Computed values

Zr9VO20 (P1) / r2SCAN+U / elastic constant C$_{44}$: 74.2 GPa / elastic constant C$_{55}$: 48.5 GPa / elastic constant C$_{66}$: 97.5 GPa / elastic constant C$_{14}$: 5.5 GPa / elastic constant C$_{15}$: 20.5 GPa / elastic constant C$_{16}$: 21.6 GPa
orthorhombic BaCoSi$_2$ (Pmmn) / r2SCAN / elastic constant C$_{11}$: 187 GPa / elastic constant C$_{12}$: 69.7 GPa / elastic constant C$_{13}$: 19.8 GPa / elastic constant C$_{22}$: 145 GPa / elastic constant C$_{23}$: 36.2 GPa / elastic constant C$_{33}$: 126 GPa
Sc2MgGa9 (P4/mmm) / r2SCAN / elastic constant C$_{11}$: 115 GPa / elastic constant C$_{12}$: 57.4 GPa / elastic constant C$_{13}$: 50.1 GPa / elastic constant C$_{33}$: 118 GPa / elastic constant C$_{44}$: 15.3 GPa / elastic constant C$_{66}$: 25.6 GPa
triclinic C$_7$H$_6$Cl$_2$N$_2$S (P$\bar{1}$) / r2SCAN+rVV10 / elastic constant C$_{11}$: 20.6 GPa / elastic constant C$_{12}$: 11.5 GPa / elastic constant C$_{13}$: 14.2 GPa / elastic constant C$_{22}$: 26.9 GPa / elastic constant C$_{23}$: 9.0 GPa / elastic constant C$_{33}$: 27.6 GPa
tetragonal Cu$_4$Au$_4$Sn (I4/m) / r2SCAN / elastic constant C$_{11}$: 168 GPa / elastic constant C$_{12}$: 98.1 GPa / elastic constant C$_{13}$: 110 GPa / elastic constant C$_{33}$: 128 GPa / elastic constant C$_{44}$: 17.8 GPa / elastic constant C$_{66}$: 7.4 GPa
orthorhombic Ba$_2$AlSn$_2$ (Ibam) / r2SCAN / elastic constant C$_{11}$: 54.0 GPa / elastic constant C$_{12}$: 18.2 GPa / elastic constant C$_{13}$: 16.4 GPa / elastic constant C$_{22}$: 56.4 GPa / elastic constant C$_{23}$: 13.9 GPa / elastic constant C$_{33}$: 65.2 GPa
monoclinic Cu$_3$Ag (P2$_1$/m) / r2SCAN / elastic constant C$_{44}$: 54.5 GPa / elastic constant C$_{55}$: 76.8 GPa / elastic constant C$_{66}$: 63.8 GPa / elastic constant C$_{15}$: 11.0 GPa / elastic constant C$_{25}$: 5.7 GPa / elastic constant C$_{35}$: -14.0 GPa
monoclinic K(HF)(H$_2$PO$_4$) (P2$_1$/c) / r2SCAN / elastic constant C$_{11}$: 31.4 GPa / elastic constant C$_{12}$: 15.2 GPa / elastic constant C$_{13}$: 18.4 GPa / elastic constant C$_{22}$: 36.0 GPa / elastic constant C$_{23}$: 19.5 GPa / elastic constant C$_{33}$: 35.2 GPa
orthorhombic Ir$_2$AgZn$_3$ (Cmmm) / r2SCAN / elastic constant C$_{44}$: 105 GPa / elastic constant C$_{55}$: 107 GPa / elastic constant C$_{66}$: 43.1 GPa
triclinic CuMoF$_6$ (P$\bar{1}$) / r2SCAN+U / elastic constant C$_{11}$: 54.9 GPa / elastic constant C$_{12}$: 7.1 GPa / elastic constant C$_{13}$: 31.2 GPa / elastic constant C$_{22}$: 40.7 GPa / elastic constant C$_{23}$: 27.8 GPa / elastic constant C$_{33}$: 83.9 GPa
clinopyroxene ZnSiO$_3$ / r2SCAN / elastic constant C$_{46}$: 14.2 GPa
triclinic C$_{28}$H$_{26}$Mn$_2$N$_4$O$_{10}$ (P$\bar{1}$) / r2SCAN+rVV10 / elastic constant C$_{24}$: -1.7 GPa / elastic constant C$_{25}$: 5.9 GPa / elastic constant C$_{26}$: -7.6 GPa / elastic constant C$_{34}$: -1.1 GPa / elastic constant C$_{35}$: 6.4 GPa / elastic constant C$_{36}$: -2.6 GPa